bare cubic TaN(100), distorted, surface Ta atom (bonded to 5 N, and to O of the adsorbate; 0.6 Å below the adsorbate-free surface's top heavy atom) beside intact adsorbed iPrOH, coverage 0.65 per nm² | r²SCAN ΔSCF on r²SCAN+rVV10 geometries (remark: its lab check passed, but had no case like this; the thin slab distorts; the surface is metastable, as it has a lower form; the slab is probably too thin, so it may be 0.4 eV off; its calibration, in a metal, may not carry over) | Fermi-referenced Ta 4f7/2 XPS binding energy calibrated to a single measured peak: 23.94 eV
bare Ta(110), surface Ta atom (bonded to 10 Ta, and to O of the adsorbate; level with the adsorbate-free surface's top heavy atom; one of 2 alike) beside reacted EtOH (split into C2H5O (on Ta) and H (on Ta)), coverage 0.81 per nm² | r²SCAN ΔSCF on r²SCAN+rVV10 geometries (remark: other products may be lower) | Fermi-referenced Ta 4f7/2 XPS binding energy calibrated to a single measured peak: 22.05 eV | EB(Ta 4f7/2) − EB(substrate Ta 4f7/2): 0.49 eV | initial-state contribution to the Ta 4f7/2 core-level shift relative to the substrate peak: 0.59 eV | relaxation contribution to the Ta 4f7/2 chemical shift with respect to the substrate peak: -0.10 eV
hydroxylated α-Al2O3(0001) (15.3 bridging OH/nm²), Ta atom (in Cl4Ta; bonded to 4 Cl, and to 3 O of the surface) of the adsorbed product of the step O-H* + TaCl5 → O-TaCl4* + HCl, coverage = 0.73/nm2 | HSE06 ΔSCF on r²SCAN+rVV10 geometries (remark: its lab check passed, but had no case like this; its calibration, in a metal, may not carry over; the product may have lower forms; less sure for a transition metal in a compound) | Ta 4f7/2 BE (vs. E_vac of the adsorbate-free surface, one-point calibration to experiment): 30.90 eV
β-Si3N4(0001) (6.0 NH2/nm², 6.0 NH/nm²), Ta atom (bonded to 5 Cl, and to N of the surface) of intact adsorbed TaCl5, coverage = 0.67/nm2 | HSE06 ΔSCF on r²SCAN+rVV10 geometries (remark: its lab check passed, but had no case like this; its calibration, in a metal, may not carry over; a bond of the surface opens; less sure, as electrons probably drifted into a level that the hole pulls down; less sure for a transition metal in a compound) | Ta 4f7/2 BE (vs. E_vac of the adsorbate-free surface, one-point calibration to experiment): 29.97 eV
hydroxylated α-cristobalite SiO2(101) (single silanols, 4.9 OH/nm²), Ta atom (in C2H5Cl3Ta; bonded to C and 3 Cl, and to 2 O of the surface) of the adsorbed product of the step O-TaCl4* + BEt3 → O-TaEtCl3* + BEt2Cl (earlier: TaCl5 binds at O-H and loses Cl as HCl), coverage = 0.61/nm2 | HSE06 ΔSCF on r²SCAN+rVV10 geometries (remark: its lab check passed, but had no case like this; its calibration, in a metal, may not carry over; the product may have lower forms; less sure for a transition metal in a compound) | Ta 4f7/2 BE (vs. E_vac of the adsorbate-free surface, one-point calibration to experiment): 32.71 eV